DFT results

compound  space group  expt.  functional  result
AuZrMg2  P4/mmm  -  r2SCAN  density 6.97 g cm⁻³; formation energy ΔE_cp relative to the most competing phases 146 meV/atom; cohesive energy E_c 3.40 eV atom⁻¹; DOS at the Fermi level 0.51 per eV per atom
NiFe3  P63/mmc  -  PBEsol  G-modulus 117 GPa; elastic modulus (E) 299 GPa
NiAs-type barium oxide  -  BaO (Fm-3m): formation enthalpy = -548 kJ/mol (298.15 K), cohesive energy = 5.0837 eV per atom (0 K)  the RPA on formation and cohesion (on r²SCAN's orbitals)  RPA-calculated E_form -2.78 eV atom⁻¹; cohesive energy E_coh from ACFDT-RPA 4.91 eV atom⁻¹
Zn3Pd3IrMn2  P-1  -  r2SCAN  magnetization M 0.0 μB/atom